1. Rh(CH2CHCH2)3 adsorbed on Rh(111) with a precoverage of 1.9 CH2CHCH2 nm⁻², in-plane cell area 1.57 nm²: rev-vdW-DF2 net atoms-in-molecules (AIM) charge of the adsorbate 0.01 e, work function shift upon adsorption -0.58 eV, harmonic ν_max of the adsorbate 3122 1/cm
2. CH2CHCHCH2O(ads) on Ir(211): rev-vdW-DF2 net atoms-in-molecules (AIM) charge of the adsorbate -0.45 e, ΔΦ_ads at an area of 1.09 nm² per adsorbate -0.64 eV, harmonic ν_max of the adsorbate 3039 1/cm
3. trifluoroacetylacetone (enol) adsorbed on fluorinated monoclinic HfO2(-111), with 18.3 F per nm², coverage 0.76 per nm², intact: r²SCAN+rVV10 (remark: the surface is metastable, as it has a lower form; a bond of the surface opens) net QTAIM charge of the adsorbate 0.15 e, adsorption-induced vacuum level shift -1.38 eV
4. CH2CH2OH adsorbed on ethylbenzene-precovered Ru(0001) (1.3 PhEt/nm²), 1.59 nm² cell, PhEt: ethylbenzene: rev-vdW-DF2 net atoms-in-molecules (AIM) charge of the adsorbate -0.30 e, work function shift upon adsorption -0.20 eV, harmonic ν_max of the adsorbate 3442 1/cm